Calculated properties

* trinickel silicide (Ni3Si) (No. 221), Ru diffusing interstitially: optB86b-vdW on r2SCAN geometries (remark: not checked against measurements) energy cost of the true interstitial over the most stable form, where it replaces a host atom on its site 0.94 eV